Calculated properties

Mo (Im-3m), Ca on Mo's site | PBEsol on r2SCAN geometries (remark: not checked against measurements) | solution energy (against bulk Ca) 2.55 eV
extra Ag atom in porous OSG (SiCOH) with CH3:Si = 2:3, q = -1, midgap Fermi level, mean over the most stable site in each supercell | DD-PBE0 on r2SCAN geometries (remark: not checked against measurements; the glass is a bond-switching model) | solution energy (against a free Ag atom) 2.89 eV
cubic TiN (titanium mononitride) (#225), Os atom occupying a N lattice site (Os_N) | RPBE on r2SCAN geometries (remark: not checked against measurements) | solution energy (against bulk Os and N2) 8.58 eV
hexagonal HfB2 (hafnium diboride) (#191), Y atom occupying a Hf lattice site (Y_Hf), chemical potentials bounded by the elemental phases or spontaneous vacancy formation, competing compounds not considered | RPBE on r2SCAN geometries (remark: not checked against measurements; may not be converged with the cell's size) | solution energy (Hf-rich, Y from bulk Y) 1.18 eV | solution energy (B-rich, Y from bulk Y) -1.75 eV